When K<sub>3</sub>CuC<sub>4</sub>N<sub>4</sub> in R3c is calculated with PBEsol, the theoretical minimum vertical band gap is 4.238 eV.
When PtRh2Cu in Cmmm is calculated with RPA@r2SCAN, the heat of formation is 0.00 eV atom⁻¹.
We ran HSE06+D3(BJ) on Au<sub>2</sub>P<sub>2</sub>TeSe<sub>3</sub> in P1 and found that its compression modulus is 43 GPa.
When Sn<sub>2</sub>Ge<sub>3</sub>S<sub>2</sub>Te<sub>3</sub> in Cm (under uniaxial strain of +1% in the [100] direction) is calculated with r²SCAN (remark: without LO-TO splitting), the ω<sub>max</sub>(Γ) is 255 1/cm.
We ran HSEsol on Ge5SSe3Te in R3m (+0.5% biaxial strain in the (0001) plane) and found that its atomic volume is 22.6 Å^3/atom.
When ZrSi3C4 in Amm2 is calculated with PBEsol, the heat of formation is -0.01 eV atom⁻¹.
We ran PBEsol on Cd<sub>2</sub>BeSeTe<sub>2</sub> in Imm2 and found that its m<sub>e</sub>* is 0.10 m_e.
We ran r²SCAN on BaSrAg<sub>2</sub>S<sub>2</sub>Se in Cm (at a pressure of 3 GPa) and found that its atomic volume is 25.5 Å^3/atom.
When L12 MnNi3 in Pm-3m (+1% uniaxial strain along [110]) is calculated with PBEsol+DMFT, the max. long-lived d moment (PM state) is 3.446 μB and the largest instantaneous d-shell moment m<sub>inst</sub> is 3.626 μB.
When Cu<sub>2</sub>In<sub>3</sub> in P-3m1 (in the Ni<sub>2</sub>In<sub>3</sub> lattice) is calculated with HSE06 (remark: without LO-TO splitting), the ω<sub>max</sub>(Γ) is 208 1/cm.
When CdScGaSe<sub>2</sub>Te<sub>2</sub> in C2 is calculated with PBEsol, the theoretical minimum vertical band gap is 1.474 eV.
We ran PBEsol on Ba4BiSbO8 in Cmmm and found that its heat of formation is -2.27 eV atom⁻¹.